DFT results

According to r2SCAN+rVV10, BaLa5Bi6 (space group C2/m) has a density of 7.67 g/cm³, an energy above competing phases of 46 meV/atom, a cohesive energy of 4.43 eV/atom and a states at Fermi level of 0.44 per eV per atom.